Calculated properties

With PET-OMAD-S (machine-learned potential), we obtain for MgZr2N3Cl (space group P4/mmm) a lowest zone-centre optic mode frequency (negative when imaginary) of 85.91 cm-1.
Calculations on SrCd2F6 (space group P-3m1) with DFT-PBEsol yield a lowest zone-centre optic mode frequency (negative when imaginary) of 69.99 cm-1, a direction-averaged optical dielectric constant of 2.685, a long-wavelength index of refraction (isotropic average) of 1.639 and a ne − no of -0.012.
With DFT (r2SCAN), we obtain for 8H-ZnS (space group P63mc) (+3% uniaxial strain along [0001]) a lowest zone-centre optic mode frequency (negative when imaginary) of 33.83 cm-1, a direction-averaged optical dielectric constant of 5.438 and a long-wavelength index of refraction (isotropic average) of 2.332. Experimentally, unstrained ZnS (phase not stated) has an electronic permittivity of 5.1 and a refractive index of 2.37 (single value).
Calculations on 4H-Ag (space group P63/mmc) (+1.5% uniaxial strain along [1-100]) with DFT-PBEsol yield a lowest zone-centre optic mode frequency (negative when imaginary) of 51.84 cm-1.
Calculations on SbGa4As5 (space group Cm) with MACE-MPA-0 (machine-learned potential) yield a lowest zone-centre optic mode frequency (negative when imaginary) of 17.31 cm-1.
With DFT (LDA), we obtain for ThCu2 (space group P6/mmm) a lowest zone-centre optic mode frequency (negative when imaginary) of 129.6 cm-1.
Calculations on B2 CoGa (-3% (001) biaxial strain) with PET-MAD-S 1.6 (machine-learned potential) yield a lowest zone-centre optic mode frequency (negative when imaginary) of 245.7 cm-1.
Calculations on Al2PAs (space group R3m) with GFN1-xTB (tight binding) yield a lowest zone-centre optic mode frequency (negative when imaginary) of 66.54 cm-1.
Calculations on Zn7S4Se3 (space group R3m) with Stillinger-Weber (force field) yield a lowest zone-centre optic mode frequency (negative when imaginary) of 33.56 cm-1.
Calculations on SbAlSe2Te (space group R3m) (using the SbScSe2Te cell parameters) with PET-OMAD-S+D3(BJ) (machine-learned potential) yield a lowest zone-centre optic mode frequency (negative when imaginary) of 50.20 cm-1.
With PET-OMat-S (machine-learned potential), we obtain for ordered W0.5Mo0.5O3 (space group P4/mmm) (under an applied pressure of 6 GPa) a lowest zone-centre optic mode frequency (negative when imaginary) of -270.6 cm-1.
With DFT-PBEsol, we obtain for Ga2AlAs3 (space group Imm2) a lowest zone-centre optic mode frequency (negative when imaginary) of 74.10 cm-1.